When Ge$_{7}$O$_{16}$Ti [#65] is calculated with HSE06 hybrid DFT, the calculated SOC-corrected band gap is 3.91 eV, the calculated density is 5.97 g/cm3 and the ΔE vs. competing phases is 17 meV atom⁻¹.

When BaCu$_{2}$O$_{4}$ [#62] is calculated with r²SCAN+U, the average volume per atom is 15.7 Å^3/atom.

When As$_{2}$Br$_{4}$Hg$_{4}$Zn [#82] is calculated with HSE06 hybrid DFT, the calculated band-gap energy is 2.56 eV.

When C$_{6}$Ca$_{2}$Y [#12] is calculated with r2SCAN meta-GGA, the average volume per atom is 15.1 Å^3/atom.